W(110) surface with a 1/2 ML (2×1) oxygen overlayer in threefold sites, Cl atom (in Cl3Hf; bonded to Hf, and to W of the surface) of reacted HfCl4 (split into Cl3Hf (on O and W) and Cl (on W)), areal coverage of 0.88 per square nanometer; r2SCAN+rVV10 (remark: other products may be lower); Cl-Hf bond distance: 2.46 Å; bond length between adsorbate Cl and surface W: 2.65 Å; vertical position with respect to the top non-H surface atom prior to adsorption: 1.5 Å
bare amorphous HfO2, Cl atom (in Cl3Hf; bonded to Hf, and to Hf of the surface) of reacted HfCl4 (split into Cl3Hf (on Hf and O) and Cl (on Hf)), coverage 0.84 per nm²; r2SCAN+rVV10 (remark: one small patch, and a learned potential made the glass; other products may be lower); Cl-Hf bond distance: 2.52 Å; bond length between adsorbate Cl and surface Hf: 2.53 Å; vertical position with respect to the top non-H surface atom prior to adsorption: 0.7 Å